First-principles data

Crystal, Space group, Functional, Calculated least direct gap [eV], Calculated band gap with spin-orbit coupling [eV]
CsAgHfTeSe2, "Cmcm, No. 63", HSE06 hybrid DFT, 0.55, 0.47